Computed values

amorphous InGaZnO4 (cooled at 270 K/ps), O atom (neighbours Zn at 1.95 Å (which has 3 O), Zn at 2.07 Å (4 O), In at 2.16 Å (5 O), In at 2.20 Å (5 O); 2.7 Å from the defect) at an O vacancy holding two H (charge 0; as two H on metals; the missing O was bonded to 1 In, 1 Ga and 2 Zn; nearest metals Ga at 1.8 Å, Zn at 2.0 Å, In at 2.2 Å, Zn at 2.3 Å and In at 3.6 Å) by DFT-r2SCAN (remark: not checked against measurements; a learned potential made the glass; with the core hole its sign may differ) -> initial-state contribution to the O 1s binding energy shift from the average over O atoms in the defect-free film -0.04 eV, initial-state contribution to the O 1s binding energy shift, referenced to the same atom with no defect present 0.34 eV